transition-state theory on r2SCAN+rVV10 predicts that the reaction O-[C3H9Si]* + SiH2(NEt2)2 → O-SiH2(NEt2)* + [C3H9Si]NEt2 (SiH2(NEt2)2 = bis(diethylamino)silane) at a full inhibitor layer of (dimethylamino)trimethylsilane (bound by SiMe3(NMe2) + H* → SiC3H9* + C2H7N; 0.7 per nm²) on methylated amorphous SiO2 (a model of SiOCH), with 2.8 Si-CH3 and 1.4 OH per nm² (1.45 nm² cell, gas at 10 Pa) (remark: not checked against measurements; an unconfirmed saddle; one patch of a glass that a learned potential made; the slab may have a lower form; with estimated vibrations) has a log10 of the net rate per site in s⁻¹, ignoring competing reactions (150 °C) of -17.4, a log10 of the net rate per site in s⁻¹, ignoring competing reactions (250 °C) of -14.7 and a log10 of the net rate per site in s⁻¹, ignoring competing reactions (350 °C) of -12.9.

transition-state theory on rev-vdW-DF2//r2SCAN+rVV10 predicts that the reaction [C4H4S]* + Ru(tmm)(CO)3 → [C4H4S]Ru(tmm)(CO)2* + CO (Ru(tmm)(CO)3 = tricarbonyl(trimethylenemethane)ruthenium) at a full inhibitor layer of thiophene (bound by thiophene → C4H4S*; 2.5 per nm²) on clean ruthenium (0001) surface (1.57 nm² supercell, gas pressure 10 Pa) (remark: not checked against measurements; an unconfirmed saddle; the product can fall back, so it assumes a further step that takes 1 s; the separated products may be too high; with estimated vibrations) has a log10 of the net rate per site in s⁻¹, ignoring competing reactions (150 °C) of -1.9, a log10 of the net rate per site in s⁻¹, ignoring competing reactions (250 °C) of -1.8 and a log10 of the net rate per site in s⁻¹, ignoring competing reactions (350 °C) of -2.9.

transition-state theory on rev-vdW-DF2//r2SCAN+rVV10 predicts that the reaction Mo(CO)6 → MoC6O6(NH2)* (in which the surface's Si-N bond parts, with what it took from the surface in brackets) at a full inhibitor layer of 2,2,6,6-tetramethyl-3,5-heptanedione (enol) (bound by Hthd + NH2* → C11H19O2* + NH3; 1.7 per nm²) on amorphous Si3N4 with 4.3 NH2 and 4.3 NH per nm² (1.16 nm² cell, gas at 10 Pa) (remark: not checked against measurements; from a constrained structure, not a true saddle; its edge-sharing tetrahedra may be unusually reactive; one patch of a glass that a learned potential made; the final products' energy is unknown; the slab has a lower form; with estimated vibrations) has a log10 of the net rate per site in s⁻¹, ignoring competing reactions (150 °C) of -53.1, a log10 of the net rate per site in s⁻¹, ignoring competing reactions (250 °C) of -43.0 and a log10 of the net rate per site in s⁻¹, ignoring competing reactions (350 °C) of -36.2.

transition-state theory on HSE06-D3(BJ)//r2SCAN+rVV10 predicts that the reaction [C2H6N]* + MoCl5 → Cl* + [C2H6N]MoCl4* at a full inhibitor layer of (dimethylamino)trimethylsilane (bound by SiMe3(NMe2) → SiC3H9* + C2H6N*; 0.8 per nm²) on bare amorphous HfO2 (1.19 nm² cell, gas at 10 Pa) (remark: not checked against measurements; from a constrained structure, not a true saddle; one patch of a glass that a learned potential made; the true top may be higher; with estimated vibrations) has a log10 of the net rate per site in s⁻¹, ignoring competing reactions (250 °C) of -7.7, a log10 of the net rate per site in s⁻¹, ignoring competing reactions (400 °C) of -3.1 and a log10 of the net rate per site in s⁻¹, ignoring competing reactions (550 °C) of -0.4.

transition-state theory on optB88-vdW//r2SCAN+rVV10 predicts that the reaction Hf(OtBu)4 → C16H35HfO4* + H* (by C-H scission; Hf(OtBu)4 = tetrakis(tert-butoxo)hafnium) on clean tungsten (110) surface (1.48 nm² supercell, gas pressure 10 Pa) (remark: r2SCAN+rVV10 missed its lab check on sticking probabilities) has a log10 of the net rate per site in s⁻¹, ignoring competing reactions (150 °C) of 4.1, a log10 of the net rate per site in s⁻¹, ignoring competing reactions (250 °C) of 4.0, a log10 of the net rate per site in s⁻¹, ignoring competing reactions (350 °C) of 4.0 and a log10 of the net rate per site in s⁻¹, ignoring competing reactions (450 °C) of 4.0.

transition-state theory on r2SCAN+rVV10 gives the reaction MoCl5 → MoCl4* + Cl* at a full inhibitor layer of butyl(dimethylamino)dimethylsilane (bound by SiMe2(nBu)(NMe2) + H* → SiC6H15* + C2H7N; 2.7 per nm²), less one molecule per cell, on amorphous Al2O3 with 7.2×10¹⁴ OH/cm² (1.11 nm² supercell, gas pressure 10 Pa) (remark: not checked against measurements; an unconfirmed saddle; one patch of a glass that a learned potential made; the product can fall back, so it assumes a further step that takes 1 s; the reference layer relaxed to a lower form; the slab has a lower form; with estimated vibrations) a log10 of the net rate per site in s⁻¹, ignoring competing reactions (250 °C) of -7.1, a log10 of the net rate per site in s⁻¹, ignoring competing reactions (400 °C) of -8.6 and a log10 of the net rate per site in s⁻¹, ignoring competing reactions (550 °C) of -9.5.

transition-state theory on rev-vdW-DF2//r2SCAN+rVV10 predicts that the reaction HfCp(NMe2)3 → C11H22HfN3* + H* (by C-H scission; HfCp(NMe2)3 = (cyclopentadienyl)tris(dimethylamido)hafnium) at a full inhibitor layer of ethanol (bound by EtOH → C2H5O* + ½ H2; 4.7 per nm²), less one molecule per cell, on clean copper (111) surface (1.48 nm² supercell, gas pressure 10 Pa) (remark: not checked against measurements; assumes that the H is carried off; the inhibitors move aside, over an unknown barrier; with estimated vibrations) has a log10 of the net rate per site in s⁻¹, ignoring competing reactions (150 °C) of -9.0, a log10 of the net rate per site in s⁻¹, ignoring competing reactions (250 °C) of -7.8 and a log10 of the net rate per site in s⁻¹, ignoring competing reactions (350 °C) of -6.9.